Simulation summary

* bilayer of GaSe-type Ga2SSe (S-Ga-Ga-Se from the bottom) on GaSe sliding from AbbA BaaB to AbbA CbbC stacking, stacking listed bottom to top, anions in uppercase, layers strained to a common in-plane lattice constant: HSE06-D3(BJ) on r²SCAN+rVV10 geometries (remark: not checked against measurements) change in the electrostatic potential step (vacuum above minus below) 10.0 mV, switchable 2D polarization (half the magnitude of the change in the vertical dipole per area) 0.044 pC/m